Zr5CN4 (No. 166), (10-10) biaxial strain, ε = -0.8% by PET-OMat-S (machine-learned potential) -> average volume per atom 12.2 Å3/atom